We ran HSE06+SOC on mobile holes (h⁺) in AlGeS (space group R-3m) and found that its Seebeck coefficient (1e+18 cm⁻³ doping, 900 K) is 274 μV K⁻¹, its Seebeck coefficient (1e+19 cm⁻³ doping, 900 K) is 341 μV K⁻¹ and its Seebeck coefficient (1e+20 cm⁻³ doping, 900 K) is 175 μV K⁻¹.
When holes in Sn3As4 (space group P-43m) is calculated with HSE06+SOC, the Seebeck coefficient (1e+18 cm⁻³ doping, 900 K) is 654 μV K⁻¹, the Seebeck coefficient (1e+19 cm⁻³ doping, 900 K) is 549 μV K⁻¹, the Seebeck coefficient (1e+20 cm⁻³ doping, 900 K) is 352 μV K⁻¹ and the Seebeck coefficient (1e+21 cm⁻³ doping, 900 K) is 160 μV K⁻¹.
We ran HSE06+SOC on mobile holes (h⁺) in SrGa2SiO6 (space group C2/c) and found that its Seebeck coefficient (1e+18 cm⁻³ doping, 900 K) is 762 μV K⁻¹, its Seebeck coefficient (1e+19 cm⁻³ doping, 900 K) is 563 μV K⁻¹, its Seebeck coefficient (1e+20 cm⁻³ doping, 900 K) is 366 μV K⁻¹ and its Seebeck coefficient (1e+21 cm⁻³ doping, 900 K) is 175 μV K⁻¹.
When mobile holes (h⁺) in CaInAlF6 (space group P312) is calculated with r2SCAN+SOC, the Seebeck coefficient (1e+18 cm⁻³ doping, 900 K) is 792 μV K⁻¹, the Seebeck coefficient (1e+19 cm⁻³ doping, 900 K) is 593 μV K⁻¹, the Seebeck coefficient (1e+20 cm⁻³ doping, 900 K) is 395 μV K⁻¹ and the Seebeck coefficient (1e+21 cm⁻³ doping, 900 K) is 200 μV K⁻¹.